amorphous phosphosilicate with a 1:8 phosphorus-to-silicon atom ratio (represented by Si32P4O74), one triplet O2 molecule, lowest-energy site in one cell, centered 2.97 Å from the nearest atom of the pristine glass, shortest O–O contact 2.89 Å by r2SCAN+rVV10 (remark: not checked against measurements; the glass is a bond-switching model; the search can miss sites where the gas takes an electron or reacts) => solution energy (from the free gas, negative if bound) -0.28 eV, zero-point correction to the solution energy 0.02 eV